Computed values

- gaseous W(C2H4)(CO)4⁺, cation of: tetracarbonyl(ethylene)tungsten: ωB97M-V//ωB97X-D3(BJ) ground-state multiplicity 2
- RhAl in Pm-3m, free-standing 0.63 nm thick (110) film, 3 atomic layers, with 8 H atoms/nm² adsorbed in an ordered layer on the top face: RPBE on rescaled r2SCAN geometries density of states at the Fermi energy per conductor atom 0.454 states/(eV atom)
- one Bi atom on free-standing graphene with a hexavacancy (one ring removed): RPBE on r2SCAN+rVV10 geometries (remark: the same calculation in r2SCAN+rVV10 missed its lab check) binding energy at the most stable site, relative to the free atom (positive = bound) 5.29 eV, energy at the global minimum site vs. adatom on the pristine sheet -5.41 eV
- InGaZnO4 in the amorphous phase, O atom (bonded to 1 In, 1 Ga and 2 Zn; to 1 Ga and 2 Zn without the defect; 2.83 Å from the defect) at interstitial H (charge -1; as H on metal; nearest metals In at 1.8 Å, Zn at 2.0 Å, In at 2.2 Å, In at 2.7 Å and Zn at 2.8 Å): HSE06 on r2SCAN geometries (remark: such values missed their lab check; a learned potential made the glass; usually not the lowest form at this charge) ¹⁷O quadrupole coupling constant (C_Q) 3.50 MHz
- Si3N4, N PKA, beta-Si3N4, struck atom on a threefold rotation axis, 3 bonds to Si, simulation box of 182 atoms at 0 K, momentum transferred at approx. 3° to [-1010], 50° from the vector to a bonded atom, Si atom 1.1 Å ahead and 1.3 Å off the recoil line: r2SCAN molecular dynamics (remark: not checked against measurements; the damage lies in a narrow window, as a stronger kick left none; from the kinematics of one head-on collision with a free atom) kinematic threshold energy Eth of incident Xe ions for any lasting lattice damage 39.3 eV, threshold electron energy for any lasting knock-on damage 81.0 keV
- a-InZnO (In:Zn = 1:2), In atom (neighbours O at 2.08, 2.14, 2.14, 2.18 and 2.24 Å; nearest metal Zn at 2.93 Å; 7.38 Å from the defect) at an O vacancy (charge +1; the missing O was bonded to 1 In and 3 Zn; nearest metals In at 2.2 Å, Zn at 2.4 Å, Zn at 2.5 Å, Zn at 2.6 Å and Zn at 3.3 Å): HSE06 on r2SCAN geometries (remark: not checked against measurements; a learned potential made the glass; the structure isn't a minimum in HSE06; it may ionize in a larger cell; this method's Ga and In couplings were 30 to 70% too small in two measured radicals; the isotropic part lacks core polarization; this form is never the stable one in HSE06) A_iso(¹¹⁵In) 12.1 MHz, smallest-magnitude principal value of the ¹¹⁵In hyperfine tensor 11.8 MHz, ¹¹⁵In hyperfine coupling tensor principal component (intermediate in magnitude) 11.9 MHz, largest-magnitude principal value of the ¹¹⁵In hyperfine tensor 12.6 MHz
- MoSi2 in I4/mmm, No. 139, Na interstitial migration: DFT (r2SCAN) local magnetic moment on Na in the transition state 0.0 μB, relaxation volume at the saddle point 30.0 Å3, closest Na-Si contact in the saddle-point configuration 2.31 Å, closest Na-Mo contact in the saddle-point configuration 2.48 Å
- reaction MoCp(CO)2(NO)* → MoCp(CO)(NO)* + CO* on Mo(110) precovered with 1.7 (Cp) per nm², surface cell area 1.75 nm²: RPBE//rev-vdW-DF2 (remark: an adsorbed state may be short-lived; it may split as it lands) activation energy from the adsorbed reactant 0.34 eV
- the gas-phase dissociation InCl2(NC4H8)⁺ → InCl2 + NC4H8⁺ (rearranged), ligand: pyrrolidino: ωB97M-V//ωB97X-D3(BJ) (remark: not checked against measurements; the ion is at best metastable) reaction energy for dissociation at 0 K -0.21 eV
- interstitial H in amorphous In-Ga oxide (In:Ga = 1:5), charge -1, as a hydroxyl whose O is bonded to Ga at 1.94 Å, Ga at 2.16 Å, with the next O 1.73 Å from H: DFT (r2SCAN) (remark: a learned potential made the glass; this method's wavenumbers just missed their lab check) harmonic O–H bond-stretching wavenumber 3432 cm⁻¹, r(O–H) 0.978 Å, Bader net charge on hydrogen 0.61 e
- nitrided SiO2 on the polar faces of 4H-SiC, Si atom (bonded to 3 O at 1.62 to 1.63 Å and 1 C at 1.88 Å; 1.1 Å into the amorphous SiO2 from the interface at the C face (000-1) of 4H-SiC) in a stack: HSE06 ΔSCF (remark: atoms' shifts narrowly missed their lab check; one small model of the interface; the frozen core made Si's shifts 12% too large in test molecules; includes this model's interface dipole) Si 2p BE shift (reference: mean peak position inside the 4H-SiC) 2.02 eV
- NbPtGe in Pnma, No. 62, crystal structure from r2SCAN, cell edges b, a, c in order of increasing length: LAK + Boltzmann transport with a constant relaxation time (remark: the same calculation in r2SCAN missed its lab check on Hall coefficients for a constant mean free path) weak-field ordinary Hall coefficient at 295 K with the magnetic field along the a axis -4.33 ×10⁻¹⁰ m³/C, weak-field ordinary Hall coefficient at 295 K with the magnetic field along the b axis -7.30 ×10⁻¹⁰ m³/C, RH (ordinary, B → 0, B ∥ c, T = 295 K, negative if electron-like) -1.07 ×10⁻¹⁰ m³/C, direction-averaged initial slope dρ_H/dB of the ordinary Hall resistivity at 295 K (negative if electron-like) -4.24 ×10⁻¹⁰ m³/C